{"formula": "niobium titanium molybdenum sulfide NbTiMoS6", "sg": "P3m1", "xc": "r2SCAN+D3(BJ)", "calculated energy gap [eV]": 0.00}
{"formula": "ordered Zr0.5Ti0.5N", "sg": "C2", "case": "(010) biaxial strain, ε = -3%", "xc": "r²SCAN", "calculated energy gap [eV]": 0.00}
{"formula": "LaScGeN2O2", "sg": "P3m1", "xc": "MS-PBEl", "calculated energy gap [eV]": 1.77}
{"formula": "NbGeAs", "sg": "P4/nmm", "xc": "HSE", "calculated energy gap [eV]": 0.00}
{"formula": "gallium phosphide GaP5", "sg": "C2/c", "case": "pressure: 6 GPa", "xc": "HSE06+D3(BJ)", "calculated energy gap [eV]": 0.00}
{"formula": "HgZn4S2Te3", "sg": "R3m", "case": "(0001) biaxial strain, ε = +1%", "xc": "HSE", "calculated energy gap [eV]": 0.35}
{"formula": "Ti-Ta-V compound Ti2Ta3V3", "sg": "Immm", "xc": "GGA-PBEsol", "calculated energy gap [eV]": 0.00}
{"formula": "MnNi7", "sg": "P-6m2", "xc": "HISS", "calculated energy gap [eV]": 0.00}